Simulation summary

- oxygen vacancy near the a-ZrO2/a-Al2O3 interface, a-ZrO2 side of interface 1, d = 5.4 Å: DFT (r2SCAN) (remark: one site in one model; shallow levels aren't counted; a lower structure may be missing) stable charge with the Fermi level at the VBM of amorphous ZrO2 2 e, stable charge with the Fermi level at the CBM of amorphous ZrO2 0.00 e